Task: estimate the PBE0-D3(BJ)//ωB97X-D3(BJ) result for the gas-phase dissociative electron attachment e⁻ + Al(GeH3)Cl2 → AlCl2⁻ + GeH3 (remark: not checked against measurements).
Answer: minimum energy thermochemically required for the reaction at 0 K 0.65 eV

Task: estimate the CCSD(T)//ωB97X-D3(BJ) result for SiFBr⁻ formation by electron attachment to gas-phase SiHFBr with loss of a neutral hydrogen atom (remark: not checked against measurements).
Answer: minimum energy thermochemically required for the reaction at 0 K 0.97 eV

Q: What does B2GP-PLYP-D3(BJ)//ωB97X-D3(BJ) give for the gas-phase electron-impact dissociative ionization e + MoHF₄ → MoF₄⁺ + H + 2e (remark: not checked against measurements)?
A: The minimum energy thermochemically required for the reaction at 0 K is 11.16 eV.

Q: What does ωB97M-V//ωB97X-D3(BJ) give for the gas-phase dissociative ionization e⁻ + GaH2(NMe3) → GaH2 + NMe3⁺ + 2 e⁻ (remark: not checked against measurements)?
A: The minimum energy thermochemically required for the reaction at 0 K is 8.61 eV.

Task: estimate the r2SCAN-D4//ωB97X-D3(BJ) result for the gas-phase dissociative electron attachment e⁻ + CoCl2(tmeda) → CoCl(tmeda) + Cl⁻ (tmeda: tetramethylethylenediamine) (remark: not checked against measurements).
Answer: minimum energy thermochemically required for the reaction at 0 K 0.66 eV

Q: What does PBE0-D3(BJ)//ωB97X-D3(BJ) give for the gas-phase dissociative electron attachment e⁻ + CF2Cl → CF2⁻ + Cl (remark: not checked against measurements)?
A: The minimum energy thermochemically required for the reaction at 0 K is 2.07 eV.

Q: What does CCSD(T)//ωB97X-D3(BJ) give for dissociative electron attachment to gas-phase PHCl yielding Cl⁻ and PH (remark: not checked against measurements)?
A: The minimum energy thermochemically required for the reaction at 0 K is -0.30 eV.

Task: estimate the B2GP-PLYP-D3(BJ)//ωB97X-D3(BJ) result for the gas-phase dissociative electron attachment e⁻ + HfCl3(OtBu) → HfCl2(OtBu)⁻ + Cl (remark: not checked against measurements).
Answer: minimum energy thermochemically required for the reaction at 0 K 4.42 eV

Q: What does PBE0-D3(BJ)//ωB97X-D3(BJ) give for the gas-phase electron-impact dissociative ionization e + TaO₂I → TaOI⁺ + O + 2e (remark: not checked against measurements)?
A: The minimum energy thermochemically required for the reaction at 0 K is 14.52 eV.

Task: estimate the ωB97M-V//ωB97X-D3(BJ) result for the gas-phase dissociative electron attachment e⁻ + FeO → Fe + O⁻ (remark: not checked against measurements).
Answer: minimum energy thermochemically required for the reaction at 0 K 2.34 eV

Q: What does ωB97M-V//ωB97X-D3(BJ) give for the gas-phase reaction e + PtOBr → PtO + Br⁺ + 2e (remark: not checked against measurements; a ground state's spin is unsure; spin-contaminated)?
A: The minimum energy thermochemically required for the reaction at 0 K is 14.46 eV.

Task: estimate the ωB97M-V//ωB97X-D3(BJ) result for the gas-phase dissociative ionization e⁻ + FeI(CO)4 → Fe(CO)4 + I⁺ + 2 e⁻ (remark: not checked against measurements; includes a large, rough spin-orbit shift; a ground state's spin is unsure).
Answer: minimum energy thermochemically required for the reaction at 0 K 12.50 eV

Q: What does ωB97M-V//ωB97X-D3(BJ) give for the gas-phase dissociative electron attachment e⁻ + IrCp(CO)2 → Ir(CO)2⁻ + Cp (remark: not checked against measurements; far from the other functionals)?
A: The minimum energy thermochemically required for the reaction at 0 K is 2.39 eV.

Task: estimate the B2GP-PLYP-D3(BJ)//ωB97X-D3(BJ) result for the gas-phase dissociative ionization e⁻ + GeCl2(PH3) → GeCl2 + PH3⁺ + 2 e⁻ (remark: not checked against measurements).
Answer: minimum energy thermochemically required for the reaction at 0 K 10.13 eV

Q: What does CCSD(T)//ωB97X-D3(BJ) give for the gas-phase dissociative ionization e⁻ + MeSH → SMe⁺ + H + 2 e⁻ (parent molecule: methanethiol) (remark: not checked against measurements)?
A: The minimum energy thermochemically required for the reaction at 0 K is 12.88 eV.

Task: estimate the B2GP-PLYP-D3(BJ)//ωB97X-D3(BJ) result for the gas-phase dissociative electron attachment e⁻ + InMe(SH) → In(SH)⁻ + CH3 (remark: not checked against measurements).
Answer: minimum energy thermochemically required for the reaction at 0 K 0.31 eV